Calculated properties

PBEsol predicts that adsorbed Cl* on the (111) facet of Al (Fm-3m) (vicinal (332) face without reconstruction, 13.1 Å terraces separated by close-packed B ledges (triangular microfacets), one chlorine atom per 8.5 Å of ledge, Cl sitting at the centre of the terrace and bonding to 2 of its Al atoms) (remark: not checked against measurements) has an energy relative to the most stable terrace site of 0.08 eV. RPBE on rescaled PBEsol geometries gives adsorbed Br* on the (111) facet of Cu (Fm-3m) (step adsorption of Br on unreconstructed Cu(557), A steps ({100} microfacets), 12.4 Å wide terraces, 1 Br per 7.6 Å of step, binding to 2 Cu in the edge row) (remark: not checked against measurements) an energy relative to the most stable terrace site of -0.33 eV. RPBE on rescaled PBEsol geometries gives adsorbed Br* on the (0001) facet of Ru (P6$_3$/mmc) (unreconstructed vicinal (01-19), close-packed A step (square microfacet), alternating A/B steps, avg. terrace width 10.5 Å, Br site: hcp (mid-terrace), coordination: 3 Ru (terrace), 1 Br/8.1 Å of step) (remark: not checked against measurements) an energy relative to the most stable terrace site of 0.08 eV.